DFT results

According to MP2 (Psi4), the insertion of BF into H3Si-Cl has a reaction energy of -186.46 kJ/mol.